Computed values

tetragonal ordered ZnS0.5Se0.5 in #115 / HSE06@PBE / computed widest gap in the density of states around E_F: 2.493 eV / computed E_gap (HOMO-LUMO): 2.493 eV
IrCoGeSi in P21, (100) surface, 13.8 Å film / optB88-vdW (remark: doubtful: it includes the strain energy of another functional's geometry) / surface formation energy: 1.63 J m⁻²
Li4NCl in R-3m, (11-20) surface, 5.4 Å film / HSE06@PBE / IP: 3.79 eV
Pb4Sn4S4Te3Se in I4/mmm / PET-OMAD-S (machine-learned potential) / max. Γ phonon freq. (computed cell): 197.0 cm⁻¹
trigonal ordered W0.5Mo0.5N in #156 / DFT-PBEsol / mean density of states in a window of roughly ±0.4 eV centred on E_F: 0.670 states/eV per atom / Voigt–Reuss–Hill shear modulus: 77.42 GPa / VRH Young's modulus: 213.9 GPa / C11: 373.8 GPa / C12: 208.5 GPa / C13: 249.0 GPa
trigonal ZrHfS2Se2 in #164, As_Se, 1 out of 8 / PBE+D3(BJ) / ΔE_sub: 2.00 eV
rhombohedral TiZrHfS6 in #146 / PET-MAD-S 1.6+D3(BJ) (machine-learned potential) / formation energy from the elements: -1.79 eV per atom
hexagonal TaWSe4 in #187, neutral Se_Ta, 24 atoms per supercell, pure elements as reference / PET-OMat-S (machine-learned potential) (remark: doubtful: it includes the strain energy of another functional's geometry) / E_f: 3.89 eV
rhombohedral SnGeSeTe in #160, neutral Ge_Te, 28-atom supercell / DFT-PBEsol / mean outward relaxation of the nearest neighbours around the defect: -0.288 Å / maximum displacement of a host atom from its unrelaxed position: 0.288 Å
TaMoN2 in P3m1 / DFT-r2SCAN / lattice constant a: 2.888 Å / length of lattice vector c: 11.54 Å
rhombohedral Al3LuO6 in #146, Hg_Lu, 1 out of 4 / PBE+D3(BJ) / total magnetization of the cell: 1 Bohr magnetons / maximum site-projected spin moment: 0.136 Bohr magnetons
NiFe4, (001) slab, approx. thickness 7 Å, W instead of the outermost Fe / DFT-PBEsol / mean density of states in a window of roughly ±0.2 eV centred on E_F: 1.506 states/eV per atom / spin polarisation of the electronic states near the Fermi level: -41.43 % / maximum site-projected spin moment: 1.855 Bohr magnetons
TiC, (001) slab, approx. thickness 11 Å, Zr instead of the outermost Ti / DFT-PBE / mean density of states in a window of roughly ±0.2 eV centred on E_F: 0.220 states/eV per atom
monoclinic Al4InP3As2 in #8, neutral V_P (site 2 of 3), 30-atom supercell / DFT (LDA) (remark: doubtful) / total magnetization of the cell: 0.000 Bohr magnetons / maximum site-projected spin moment: 0.000 Bohr magnetons
trigonal ordered WTe0.5Se1.5 in #156 / GW (G0W0 from LDA) (remark: doubtful) / computed band-gap energy: 0.99 eV
monoclinic ordered SiSe0.5S1.5 in #5 / PBE+D3 (remark: doubtful: it includes the strain energy of another functional's geometry) / energy relative to the composition-weighted average of SiS2 and SiSe2 in their I-42d forms: 6.125 meV/atom
HfNbCN in P4/mmm, (110) surface, 9.0 Å film / DFT-PBE / E_vac − E_F: 3.01 eV
VCoNiSi3 in R3m, (11-20) surface, 3.8 Å film / DFT-PBEsol / average nearest-neighbor distance: 2.248 Å / slab thickness between the outermost nuclei: 1.949 Å / minimum atomic pair distance r_min: 2.204 Å
orthorhombic ZnMg5O6 in #65 / LAK (remark: doubtful: it includes the strain energy of another functional's geometry) / formation energy from the elements: -2.79 eV per atom
tetragonal NbZnLiO4 in #91, neutral V_Zn, 28-atom supercell / DFT-PBEsol / mean outward relaxation of the nearest neighbours around the defect: 0.098 Å / maximum displacement of a host atom from its unrelaxed position: 0.164 Å
orthorhombic NbTaAsP(010) slab in #44, t_film = 3.4 Å / DFT-PBEsol (remark: doubtful: it includes the strain energy of another functional's geometry) / surface formation energy: 2.07 J m⁻²
orthorhombic AlGa2P3(100) slab in #44, t_film = 3.9 Å / DFT-PBEsol / CBM depth below vacuum: 3.84 eV
B2NP in R3m, (11-20) surface, 8.7 Å film / optB88-vdW / computed lowest direct bandgap: 1.197 eV
monoclinic NiCoSi2(100) slab in #4, t_film = 13.2 Å / DFT-r2SCAN / E_vac − E_F: 5.00 eV